Computed values

Compound, Space group, Method, Formation enthalpy [eV per atom], measured
CsSmCdSe3, Cmcm, RPBE, -1.34, -
rock-salt ZrC, -, r²SCAN+D3, -1.03, "formation enthalpy = -45 kcal/mol, or -0.976 eV/atom (NaCl type)"